HSE predicts that a Ni substitutional on Ga in monoclinic ordered Ga0.125Al0.875N (#8) (an ordered alloy) has a nearest-neighbour Ni–N distance, charge state -2 of 2.02 angstrom and a nickel displacement from the lattice site in the -2 charge state of 0.25 angstrom.